Computed values

Compound	Space group	System	Functional	Remark	Result
OH-terminated α-cristobalite SiO2(101) with 4.9 OH nm⁻² as single silanols	-	reaction O-SiHMe2* + H → O-SiHMe(CH2)* + H2 (hydrogen abstraction by a radical; following O-H* + SiH2Me2 → O-SiHMe2* + H2; the grafted Si is bonded to one O of the surface), slab area 1.63 nm² per cell	RPBE//r²SCAN+rVV10	not checked against measurements	E(separated products) − E(separated reactants) -0.11 eV; relative energy of the adsorbed product state before desorption (separated reactants = 0) -0.11 eV; energy of desorption of the volatile reaction product 0.00 eV
H interstitial in a stack of monoclinic HfO2(010) between two Mo(110) electrodes	-	embedded 3.2 Å in the electrode at interface 1, 9.4×10¹³ cm⁻²	DFT-HSE06	one site in one model; only its sign was checked against measurements	shift in electron barrier height (positive if the EWF increases) -0.03 eV
diamond (C)	-	substitutional fluorine impurity, overall spin moment 1 μB when the defect charge is 0, 2 μB when it is -1	HISS	may be a broken-symmetry spin state; such values missed their lab check	PL band width W(0 K) for electron capture by the 0 state 0.17 eV; emission FWHM at 0 K for hole capture in charge state -1 0.19 eV
HF2⁻-induced Si–Si bond breaking in SiH(OSiH3)2–SiH3 in water (cluster model for native silicon oxide)	-	3 extra explicit H2O, [etchant] = 1 M, associative pathway	PBE0-D3(BJ)/SMD//B3LYP-D4	this method missed its lab check; the change with temperature is unreliable; rough, as its top isn't a saddle	decadic logarithm of the Eyring–Polanyi rate per bond in s⁻¹ at 80 °C with etchant at 1 mol dm⁻³ 1.5
gaseous Si(OMe)3	-	name: trimethoxosilicon	binary-encounter-Bethe (BEB) theory on Hartree-Fock orbitals with an ωB97M-V threshold	not checked against measurements	total ionisation cross section σ_ion for 50 eV electrons 13.7 Å²; total ionisation cross section σ_ion for 70 eV electrons 15.0 Å²; total ionisation cross section σ_ion for 100 eV electrons 15.1 Å²; total ionisation cross section σ_ion for 200 eV electrons 12.4 Å²; total ionisation cross section σ_ion for 500 eV electrons 7.50 Å²; total ionisation cross section σ_ion for 1000 eV electrons 4.60 Å²
reaction NbOBr2⁺(g) → NbBr2(g) + O⁺(g)	-	-	ωB97M-V//ωB97X-D3(BJ)	not checked against measurements	dissociation energy D_0 12.43 eV
amorphous indium gallium zinc oxide with an atomic ratio of In:Ga:Zn = 4:2:3	-	In atom (with a share of the trapped electrons; neighbours O at 2.24, 2.24, 2.26 and 2.32 Å; nearest metal Zn at 2.72 Å; 2.08 Å from the defect) at an O vacancy (charge 0; the missing O was bonded to 3 In and 1 Zn; nearest metals Zn at 1.8 Å, In at 2.1 Å, In at 2.6 Å, In at 2.7 Å and Ga at 3.1 Å)	r²SCAN ΔSCF	not checked against measurements; a learned potential made the glass	In 3d XPS binding energy shift vs. the mean over In atoms in the defect-free film -0.40 eV
zinc-blende InAs	-	strontium-on-indium substitution	DFT-HSE06	unreliable, as a larger cell changes the relaxation energy greatly; this method missed its lab check on levels	mean phonon energy Eph for capture of a hole by the -1 charge state 11 meV
[Ni(C2H4NO2)2(H2O)2] dissolved in water	-	octahedral, triplet, ligand bound by 2 amine N and 2 carboxyl O; ligand, in any protonation state: glycinate	ωB97M-V/SMD//B3LYP-D4 with no outer waters	-	HOMO eigenvalue -9.171 eV; lowest unoccupied MO energy (orbital may be spatially diffuse) 0.672 eV; implicit solvation energy -245.1 kJ/mol; dipole magnitude 20.77 D
amorphous indium gallium zinc oxide with an atomic ratio of In:Ga:Zn = 1:1:2	-	O atom (neighbours Zn at 1.88 Å (which has 3 O), Zn at 2.09 Å (4 O), In at 2.13 Å (5 O), In at 2.26 Å (6 O); 2.23 Å from the defect) at an O vacancy (charge +2; the missing O was bonded to 1 Ga and 2 Zn; nearest metals Zn at 1.9 Å, Zn at 2.1 Å, Ga at 2.6 Å, Ga at 3.1 Å and Zn at 3.2 Å), 1 eV smearing, energy calibration from the experimental ZnO peak position	LAK with a full core hole on r²SCAN geometries	such values missed their lab check; a learned potential made the glass	O K-edge absorption threshold (taken at a cross-section of 0.25 Mb) 531.28 eV; O K-edge XAS intensity-weighted average energy (IWAE, 528–548 eV) 538.45 eV; O K-edge XANES peak energy (peak 1 of 3) 532.4 eV; hν at the 2nd of 3 O K-edge absorption maxima 537.1 eV; O K-edge absorption peak energy (3rd of 3 peaks) 541.8 eV
tetragonal HfSiO4	I4_1/amd	silicon-site vacancy, net spin moment: 1 μB for charge -3, 0 μB for charge -4, metastable defect configuration for charge -3	DFT-r2SCAN	one charge is never the lowest (negative U); an unsure charge correction; such values missed their lab check	PL band width W(0 K) for electron capture by the -3 state 0.47 eV; emission FWHM at 0 K for hole capture in charge state -4 0.45 eV
gaseous Co(C2H4)	-	name: (ethylene)cobalt	ωB97M-V//ωB97X-D3(BJ)	a ground state's spin is unsure; spin-contaminated	Co 4s contribution to the orbital from which the electron is removed in vertical ionisation 72 %; Co 3d contribution to the orbital from which the electron is removed in vertical ionisation 19 %; contribution from outside the free atoms' occupied shells to the orbital emptied by vertical ionisation 5 %; RMS radius of the orbital vacated by vertical ionization 1.7 Å
WS2 bilayer in the fully eclipsed AA configuration (AbA AbA)	-	under a normal load of 1 GPa, stacking sequence read from the bottom, uppercase = anion	optB86b-vdW	not checked against measurements; sensitive to the choice of valence shells	enthalpy relative to AbA BcB stacking 96.89 meV per unit cell; interlayer gap Δz between the interfacial atomic planes 3.517 Å
excess chlorine atom in a-TaN	-	lowest-energy site, averaged over cells	DFT-r2SCAN	a most stable site has a host atom moved to another place, and a lower one may have been missed; a learned potential made the glass	distance from Cl to the nearest host atom 2.43 Å; coordination number of Cl 6.3
AlN	P63mc	ordered alloy with B on 1 of 8 Al sites, wurtzite structure, neutral Al7BN8 cell of symmetry P3m1, in tension along [0001], other stresses relaxed	DFT-r2SCAN	past the peak, where the crystal may have given way	strain perpendicular to both the pulling direction and [2-1-10] at 9.1% axial extension -1.4 %
freestanding (001)-oriented monoclinic HfO2 (P21/c) thin film with a thickness of 6 cation layers	-	equilibrium in-plane lattice, per-area values based on the as-cut area, adsorbate-free	r²SCAN+rVV10	not checked against measurements; the k-mesh can miss a band edge	Eea relative to the bulk conduction-band edge (mean of both sides) 3.50 eV
substitutional Br impurity at a lattice site 2.2 Å beneath the (111) surface of Ir	-	-	rev-vdW-DF2	this method missed its lab check on pure metals	substitution energy of Br for Ir (Br referenced to gas-phase HBr minus ½ H2, Ir to solid Ir) 4.31 eV; energy change on moving the impurity to this site from an equivalent site 4.4 Å below the surface -0.36 eV
reaction RuCl2(CO)3(g) → RuCl2(CO)2(g) + CO(g)	-	-	r²SCAN-D4//ωB97X-D3(BJ)	not checked against measurements	dissociation energy at 0 K 1.47 eV
Br atom elimination from MoCl2Br3 upon gas-phase electron capture to leave the MoCl2Br2⁻ anion	-	-	CCSD(T)//ωB97X-D3(BJ)	not checked against measurements; a large triples correction	thermodynamic threshold energy at 0 K -1.63 eV
zinc-blende GeSi	F-43m	Ru on Ge's site, ordered model, neutral, 1e20 defects/cm³	PBEsol (partly with r²SCAN force constants) + T-matrix and Boltzmann transport	the same calculation in r2SCAN missed its lab check; from a small supercell, whose images affect the defect strongly; the real, disordered material conducts heat much less well	mode-averaged phonon scattering rate at 0.5 THz due solely to defect-induced mass disorder 0.0019 ns⁻¹; mode-averaged phonon scattering rate at 1 THz due solely to defect-induced mass disorder 0.035 ns⁻¹; mode-averaged phonon scattering rate at 1.5 THz due solely to defect-induced mass disorder 0.25 ns⁻¹; mode-averaged phonon scattering rate at 2 THz due solely to defect-induced mass disorder 2.0 ns⁻¹; mode-averaged phonon scattering rate at 3 THz due solely to defect-induced mass disorder 12 ns⁻¹; mode-averaged phonon scattering rate at 4 THz due solely to defect-induced mass disorder 8.6 ns⁻¹
a Ga vacancy with added H near the interface of amorphous SiO2 on amorphous InGaZnO4 (model 2)	-	2.4 Å into the amorphous InGaZnO4 from interface 1	DFT-HSE06	one site in one model; includes a wider rearrangement of the stack; binding against interstitial H probably comes from the glass's unlike sites, not an attraction; not checked against measurements	Eb(H) referenced to H interstitial 5.0 Å inside a-InGaZnO4, bound > 0, EF = midgap of a-InGaZnO4 0.36 eV
Br⁻ formation from gaseous ZrOBr2 by electron-induced ion-pair dissociation, leaving ZrOBr⁺	-	-	B2GP-PLYP-D3(BJ)//ωB97X-D3(BJ)	not checked against measurements	thermodynamic threshold energy at 0 K 8.33 eV
product complex of the gas-phase ligand exchange Pt(MeCp)(CH3)3 + AlH(CH3)2 → PtH(MeCp)(CH3)2 + Al(CH3)3	-	singlet spin state	ωB97X-D3(BJ)	-	d(Al–C) for the bond formed by the reaction 1.97 Å; Mayer bond order (MBO) of the Al–C bond created during the reaction 1.05
cluster of 5 Ti atoms on the bare ZrN(100) surface	-	lowest-energy structure found, unreacted with the surface	DFT-PBEsol	the same calculation in r2SCAN+rVV10 missed its lab check	average adatom–adatom binding energy per atom of the cluster, isolated-adatom reference (positive = attractive) 1.13 eV; energy to remove one atom from the cluster as an isolated adatom 1.01 eV; formation energy per atom relative to the bulk metal 0.84 eV; cluster binding energy per atom with respect to atoms in vacuum (> 0 if bound) 4.98 eV; energy to split into supported clusters of 3 and 2 atoms 2.04 eV